[r²SCAN] In4PAs3 (space group Cm): orientationally averaged effective hole mass (harmonic average) = 0.076 m0
[r²SCAN] ordered SrZr₀.₅Hf₀.₅O₃ (space group Fm-3m, #225) (remark: doubtful): orientationally averaged effective hole mass (harmonic average) = 1.261 m0
[r²SCAN] ordered Si₀.₅Ge₀.₅ (space group P2₁/m, #11): orientationally averaged effective hole mass (harmonic average) = 0.156 m0
[PBE] Ba2ZrTiO6 (space group P4/mmm), +2% biaxial strain in the (001) plane (remark: doubtful): orientationally averaged effective hole mass (harmonic average) = 1.337 m0
[PBEsol] NaH₆SeO₆F (space group R3, #146) (remark: doubtful): orientationally averaged effective hole mass (harmonic average) = 4.556 m0
[PBEsol] ordered HfSnSe₀.₅S₃.₅ (space group P1, #1), +0.5% biaxial strain in the (001) plane (remark: doubtful: the gap is so narrow that the bands may be inverted): orientationally averaged effective hole mass (harmonic average) = 0.484 m0
[rev-vdW-DF2] GeBiSbSe₄ (space group Cm, #8): orientationally averaged effective hole mass (harmonic average) = 0.203 m0
[rSCAN] HfSi₃O₈ (space group C2/m, #12): orientationally averaged effective hole mass (harmonic average) = 1.512 m0